Simulation summary

r2SCAN+rVV10 gives a P4mm BaTiO3(001) slab between two RuO2-terminated SrRuO3(001) electrodes held at the same potential (17 cation planes thick, ending in BaO, cubic perovskite SrRuO3 strained to fit the film, abrupt single-domain model, with Sr in place of all the outermost cations at its top interface, polarized toward the top interface, at the interface that the polarization points away from) (remark: not checked against measurements) a vertical distance between the outermost film cations and the electrode's surface plane of 2.06 Å, a corrugation of the electrode plane nearest the film of 0.09 Å, a Q_Bader/A of the electrode's nearer half of -1.12 e/nm², an avg. Bader charge, outermost film O of -1.17 e and a Δz_max of the film's O beyond its outermost cations of 0.03 Å.